Relaxed structures from a DFT study of an ordered monolayer of the amine C4H11N (R-NH2 → RNH2*, R = butyl) on bare monoclinic ZrO2(001)

They can include metastable forms, forms that only their symmetry keeps from distorting, and reference structures, such as a clean host or a free molecule. Many lattices were held, and may come from another functional. Learned potentials proposed many of the starting structures, and made any amorphous part.

A slab (4 C, 11 H, 1 N, 16 O and 8 Zr atoms), relaxed in rev-vdW-DF2 with the first 6 atoms held:
40
Lattice="5.1277 0 0 0 5.2321 0 0 0 36" pbc="T T F"
O 4.068 3.734 1
O 1.314 1.067 1.239
Zr 2.827 5.001 1.897
Zr 0.121 2.426 2.085
O 1.55 3.726 2.686
O 3.697 1.302 2.989
O 3.97 3.986 3.604
O 0.92 1.595 3.998
Zr 2.511 2.829 4.509
Zr 4.816 0.22 4.835
O 1.273 4.209 5.317
O 3.251 1.307 5.779
O 3.65 3.871 6.238
O 0.494 0.987 6.71
Zr 2.111 4.989 7.173
Zr 4.378 2.371 7.532
O 0.896 3.569 7.947
O 2.868 1.244 8.455
O 3.274 3.935 8.967
O 0.136 1.549 9.405
Zr 1.666 2.8 9.843
Zr 4.017 0.205 10.203
O 0.612 4.268 10.696
O 2.838 1.669 11.085
H 3.201 3.344 12.036
N 3.377 4.351 12.24
H 2.478 4.789 12.482
H 0.291 0.936 12.685
H 0.04 3.736 13.088
C 4.346 4.416 13.359
C 4.913 0.577 13.605
H 4.1 1.292 13.82
H 1.933 2.288 14.061
H 3.884 4.032 14.292
H 1.58 5.04 14.534
C 0.802 0.564 14.751
C 1.462 1.92 14.988
H 0.724 2.671 15.311
H 0.305 0.222 15.678
H 2.24 1.86 15.767

A slab (4 C, 11 H, 1 N, 16 O and 8 Zr atoms), relaxed in rev-vdW-DF2 with the first 6 atoms held:
40
Lattice="5.1277 0 0 0 5.2321 0 0 0 36" pbc="T T F"
O 4.068 3.734 1
O 1.314 1.067 1.239
Zr 2.827 5.001 1.897
Zr 0.121 2.426 2.085
O 1.55 3.726 2.686
O 3.697 1.302 2.989
O 3.971 3.986 3.604
O 0.921 1.594 3.999
Zr 2.513 2.828 4.509
Zr 4.817 0.218 4.837
O 1.274 4.208 5.317
O 3.251 1.306 5.779
O 3.652 3.87 6.235
O 0.493 0.984 6.712
Zr 2.113 4.987 7.171
Zr 4.379 2.371 7.532
O 0.896 3.568 7.946
O 2.87 1.24 8.456
O 3.273 3.931 8.958
O 0.135 1.558 9.407
Zr 1.667 2.803 9.844
Zr 4.012 0.205 10.195
O 0.609 4.276 10.694
O 2.84 1.665 11.084
H 3.217 3.322 12.053
N 3.317 4.347 12.203
H 2.381 4.734 12.367
H 0.345 2.91 12.842
H 4.983 0.122 13.071
C 4.238 4.585 13.349
C 4.954 3.297 13.738
H 4.201 2.539 14.021
H 3.672 4.984 14.211
H 2.033 1.752 14.305
H 1.572 4.24 14.597
C 0.829 3.471 14.875
C 1.543 2.16 15.206
H 0.829 1.403 15.569
H 0.314 3.857 15.775
H 2.313 2.296 15.983

A slab (4 C, 11 H, 1 N, 16 O and 8 Zr atoms), relaxed in rev-vdW-DF2 with the first 6 atoms held:
40
Lattice="5.1277 0 0 0 5.2321 0 0 0 36" pbc="T T F"
O 4.068 3.734 1
O 1.314 1.067 1.239
Zr 2.827 5.001 1.897
Zr 0.121 2.426 2.085
O 1.55 3.726 2.686
O 3.697 1.302 2.989
O 3.971 3.986 3.605
O 0.922 1.593 3.997
Zr 2.512 2.829 4.51
Zr 4.817 0.22 4.836
O 1.274 4.21 5.318
O 3.251 1.308 5.779
O 3.651 3.872 6.237
O 0.495 0.989 6.711
Zr 2.113 4.992 7.173
Zr 4.381 2.374 7.532
O 0.896 3.574 7.949
O 2.872 1.246 8.455
O 3.276 3.938 8.965
O 0.14 1.555 9.407
Zr 1.668 2.814 9.846
Zr 4.009 0.22 10.2
O 0.622 4.281 10.692
O 2.859 1.681 11.08
H 3.32 3.301 12.012
N 3.559 4.285 12.263
H 4.526 4.223 12.608
H 1.804 0.073 12.785
C 2.65 4.826 13.302
H 3.82 1.379 13.521
H 2.25 4.006 13.928
C 3.376 0.607 14.177
H 4.216 0.109 14.703
H 1.65 1.806 14.665
C 2.459 1.273 15.201
H 3.736 3.011 15.53
H 1.961 0.496 15.812
C 3.21 2.24 16.116
H 3.967 1.708 16.715
H 2.53 2.753 16.814

A slab (8 C, 22 H, 2 N, 48 O and 24 Zr atoms), relaxed in rev-vdW-DF2 with the first 18 atoms held:
104
Lattice="-10.2553 5.2321 0 -5.1277 -5.2321 0 0 0 36" pbc="T T F"
O -11.315 -1.499 1
O -6.187 -1.498 1
O -11.315 3.734 1
O -14.069 1.067 1.239
O -8.942 1.067 1.239
O -3.814 1.067 1.239
Zr -12.556 -0.231 1.897
Zr -7.429 -0.231 1.897
Zr -2.301 -0.231 1.897
Zr -5.007 -2.806 2.085
Zr -10.134 2.426 2.085
Zr -5.007 2.426 2.085
O -8.705 -1.506 2.686
O -3.577 -1.506 2.686
O -8.705 3.726 2.686
O -6.558 -3.93 2.989
O -11.686 1.302 2.989
O -6.558 1.302 2.989
O -11.411 -1.256 3.604
O -6.283 -1.245 3.612
O -11.409 3.999 3.572
O -4.211 -3.64 3.991
O -9.32 1.578 3.988
O -4.208 1.571 4.016
Zr -7.722 -2.441 4.515
Zr -2.611 -2.403 4.477
Zr -7.735 2.815 4.509
Zr -5.454 -5.004 4.838
Zr -10.542 0.202 4.816
Zr -5.441 0.2 4.868
O -8.993 -1.087 5.336
O -8.988 4.205 5.312
O -3.873 -1.058 5.361
O -12.114 1.286 5.71
O -7.04 -3.974 5.789
O -7.023 1.271 5.786
O -1.463 -1.37 6.121
O -11.744 -1.403 6.244
O -6.599 -1.412 6.238
O -4.629 -4.193 6.721
O -9.747 0.965 6.689
O -4.677 0.967 6.805
Zr -8.154 -0.32 7.147
Zr -13.233 -0.176 7.104
Zr -2.985 -0.265 7.161
Zr -10.929 2.447 7.436
Zr -5.941 2.344 7.583
Zr -5.819 -2.815 7.685
O -9.499 -1.624 8.014
O -9.364 3.727 7.96
O -4.224 -1.603 8.082
O -12.435 1.31 8.323
O -7.561 1.292 8.417
O -7.485 -3.962 8.519
O -1.745 -1.299 8.702
O -7.03 -1.282 8.88
O -12.147 -1.235 9.028
O -10.134 1.75 9.396
O -5.054 -3.547 9.565
O -5.257 1.616 9.675
Zr -3.196 -2.64 9.775
Zr -8.597 -2.507 9.812
Zr -8.834 3.197 9.932
Zr -11.086 0.145 10.125
Zr -6.959 0.468 10.217
Zr -1.439 0.153 10.272
O -8.979 -0.631 10.596
O -12.5 1.194 10.942
O -10.035 4.388 10.909
O -2.966 -1.059 10.969
O -7.472 -3.449 11.147
O -7.779 1.982 11.182
H -6.059 -1.904 11.362
H -4.776 -0.862 11.575
N -5.81 -0.953 11.697
H -6.567 3.315 12.007
N -11.227 -1.01 12.205
H -10.242 -1.22 12.412
H -3.824 0.701 12.839
H -11.359 1.674 12.994
C -6.164 -0.909 13.146
H -12.927 -0.196 13.12
H -7.252 -1.063 13.224
H -9.152 0.495 13.24
H -6.254 1.243 13.293
C -11.876 -0.38 13.39
H -5.678 -1.757 13.665
C -5.755 0.4 13.81
C -11.208 0.93 13.795
H -9.28 2.928 13.794
C -4.242 0.63 13.857
C -9.719 0.826 14.131
H -9.453 -2.444 14.179
H -11.857 -1.093 14.236
H -3.759 -0.249 14.323
C -3.872 1.891 14.635
C -9.157 2.172 14.587
H -7.91 -3.187 14.651
H -11.751 1.315 14.678
H -6.16 0.393 14.839
H -8.085 2.105 14.828
H -9.561 0.062 14.917
H -9.683 2.537 15.485
H -4.225 1.842 15.679

A slab (8 C, 22 H, 2 N, 48 O and 24 Zr atoms), relaxed in rev-vdW-DF2 with the first 18 atoms held:
104
Lattice="-10.2553 5.2321 0 -5.1277 -5.2321 0 0 0 36" pbc="T T F"
O -11.315 -1.499 1
O -6.187 -1.498 1
O -11.315 3.734 1
O -14.069 1.067 1.239
O -8.942 1.067 1.239
O -3.814 1.067 1.239
Zr -12.556 -0.231 1.897
Zr -7.429 -0.231 1.897
Zr -2.301 -0.231 1.897
Zr -5.007 -2.806 2.085
Zr -10.134 2.426 2.085
Zr -5.007 2.426 2.085
O -8.705 -1.506 2.686
O -3.577 -1.506 2.686
O -8.705 3.726 2.686
O -6.558 -3.93 2.989
O -11.686 1.302 2.989
O -6.558 1.302 2.989
O -11.409 -1.247 3.611
O -6.286 -1.236 3.587
O -11.412 3.976 3.603
O -4.194 -3.651 3.988
O -9.332 1.568 4.009
O -4.207 1.588 3.989
Zr -7.742 -2.408 4.489
Zr -2.609 -2.415 4.508
Zr -7.728 2.799 4.513
Zr -5.413 -5.03 4.817
Zr -5.457 0.231 4.837
Zr -10.562 0.199 4.861
O -3.864 -1.026 5.316
O -8.983 4.164 5.332
O -9.008 -1.079 5.381
O -6.984 -3.943 5.723
O -12.134 1.28 5.781
O -7.033 1.268 5.772
O -11.72 -1.395 6.237
O -6.597 -1.365 6.166
O -1.488 -1.394 6.238
O -4.617 -4.256 6.685
O -4.622 1.052 6.716
O -9.782 0.967 6.777
Zr -2.996 -0.199 7.113
Zr -13.277 -0.297 7.168
Zr -8.12 -0.261 7.18
Zr -5.818 -2.818 7.455
Zr -11.047 2.346 7.559
Zr -5.807 2.448 7.639
O -4.25 -1.537 7.96
O -9.456 3.581 7.985
O -9.369 -1.559 8.149
O -7.351 -3.928 8.331
O -12.642 1.294 8.431
O -7.389 1.26 8.475
O -6.916 -1.314 8.799
O -12.16 -1.269 8.871
O -1.869 -1.273 9.006
O -5.013 -3.572 9.374
O -4.982 1.639 9.54
O -10.244 1.545 9.594
Zr -8.3 -2.696 9.809
Zr -8.535 2.742 9.825
Zr -3.629 -2.2 9.892
Zr -0.822 0.057 10.17
Zr -6.371 0.184 10.204
Zr -11.814 0.421 10.231
O -9.225 4.442 10.629
O -4.785 -0.916 10.851
O -7.344 -3.993 10.979
O -7.392 1.717 11.097
O -12.822 1.871 11.155
N -7.928 -1.133 11.357
H -8.794 -0.579 11.454
O -11.134 -0.883 11.563
H -11.334 -1.829 11.731
H -11.848 3.271 12.136
N -1.292 -0.979 12.277
H -4.725 -4.191 12.617
H -6.615 -2.155 12.633
H -2.122 -0.46 12.592
C -7.529 -1.551 12.73
H -9.621 3.757 12.946
H -8.933 0.867 13.065
H -8.304 -2.213 13.168
H -6.485 0.273 13.271
C -10.486 4.327 13.316
C -4.949 -4.694 13.578
C -7.277 -0.382 13.685
H -3.225 -2.558 13.849
H -13.115 0.165 13.94
H -5.794 -4.142 14.033
C -8.513 0.46 14.002
H -10.836 3.853 14.251
H -9.293 -0.192 14.438
C -13.962 0.648 14.461
H -7.48 2.315 14.492
H -6.87 -0.798 14.627
C -3.357 -3.132 14.781
C -8.201 1.617 14.95
H -9.106 2.191 15.204
H -4.16 -2.647 15.36
H -14.119 0.083 15.399
H -12.683 2.173 15.367
H -7.762 1.252 15.893

A slab (8 C, 22 H, 2 N, 48 O and 24 Zr atoms), relaxed in rev-vdW-DF2 with the first 18 atoms held:
104
Lattice="-10.2553 5.2321 0 -5.1277 -5.2321 0 0 0 36" pbc="T T F"
O -11.315 -1.499 1
O -6.187 -1.498 1
O -11.315 3.734 1
O -14.069 1.067 1.239
O -8.942 1.067 1.239
O -3.814 1.067 1.239
Zr -12.556 -0.231 1.897
Zr -7.429 -0.231 1.897
Zr -2.301 -0.231 1.897
Zr -5.007 -2.806 2.085
Zr -10.134 2.426 2.085
Zr -5.007 2.426 2.085
O -8.705 -1.506 2.686
O -3.577 -1.506 2.686
O -8.705 3.726 2.686
O -6.558 -3.93 2.989
O -11.686 1.302 2.989
O -6.558 1.302 2.989
O -11.412 -1.25 3.603
O -6.289 -1.247 3.615
O -11.416 3.988 3.608
O -4.206 -3.639 3.994
O -9.324 1.583 3.984
O -4.2 1.585 3.991
Zr -7.75 -2.402 4.518
Zr -2.626 -2.396 4.51
Zr -7.747 2.83 4.508
Zr -5.446 -5.005 4.835
Zr -10.566 0.222 4.827
Zr -5.44 0.224 4.836
O -8.998 -1.044 5.341
O -3.869 -1.031 5.336
O -8.991 4.209 5.317
O -7.004 -3.919 5.783
O -12.125 1.316 5.766
O -6.997 1.311 5.769
O -11.738 -1.353 6.235
O -1.488 -1.343 6.239
O -6.616 -1.356 6.266
O -4.632 -4.23 6.708
O -9.745 1.011 6.676
O -4.616 1.015 6.702
Zr -13.277 -0.241 7.168
Zr -8.151 -0.232 7.184
Zr -3.027 -0.24 7.19
Zr -5.881 -2.864 7.549
Zr -10.992 2.389 7.5
Zr -5.866 2.385 7.528
O -9.363 3.582 7.943
O -4.244 -1.653 7.983
O -9.403 -1.592 8.021
O -12.494 1.257 8.432
O -7.357 1.251 8.429
O -7.385 -3.99 8.462
O -12.128 -1.29 8.957
O -7.021 -1.292 9.011
O -1.854 -1.311 8.977
O -10.073 1.521 9.337
O -4.988 -3.693 9.417
O -4.964 1.543 9.396
Zr -3.446 -2.459 9.858
Zr -8.63 -2.404 9.907
Zr -8.568 2.805 9.854
Zr -11.322 0.235 10.13
Zr -6.216 0.203 10.206
Zr -1.122 0.198 10.214
O -4.485 -1.007 10.714
O -9.673 4.242 10.675
O -9.801 -1.005 10.821
O -7.426 1.622 11.037
O -7.444 -3.561 11.085
O -12.514 1.549 11.094
H -7.002 -1.884 12.081
H -1.939 -1.89 12.083
N -6.874 -0.865 12.239
N -1.747 -0.885 12.259
H -7.793 -0.46 12.462
H -2.634 -0.44 12.525
H -4.803 -4.342 12.603
H -4.845 0.999 12.551
H -10.205 3.699 13.089
H -5.085 -1.374 13.176
C -5.923 -0.687 13.368
C -11.004 4.406 13.36
C -5.391 0.736 13.48
C -5.264 -4.677 13.553
H -6.223 1.457 13.565
H -6.046 -3.94 13.816
H -8.326 -2.79 13.777
H -3.016 -3.045 13.853
H -1.206 -1.172 14.306
H -6.399 -0.991 14.32
H -13.682 -0.242 14.344
H -3.642 0.111 14.596
C -14.428 0.524 14.626
C -8.901 -2.962 14.7
C -4.427 0.89 14.659
C -3.47 -3.364 14.805
H -9.66 -2.166 14.773
H -4.177 -2.582 15.129
H -8.218 -2.862 15.558
H -14.865 0.195 15.586
H -4.967 0.695 15.604
H -12.926 1.808 15.56
